Simulation summary

Zr3Ti4NiSi8 (Pm) | DFT (PBEsol) (remark: doubtful: the average over energy may be far from the value at the Fermi level itself, and can even change the other way) | DOS within ~0.4 eV of E_F 0.480 states/eV per atom
Ga5AlP2As4 (Cm) | r2SCAN meta-GGA | electron effective mass 0.11 m_0
Sn3Bi6Sb2As (C2/m) | optPBE-vdW | DOS within ~0.4 eV of E_F 0.587 states/eV per atom
ordered ZnSn0.5Ge0.5N2 (Pc) | GLLB-SC | computed band gap 1.9 eV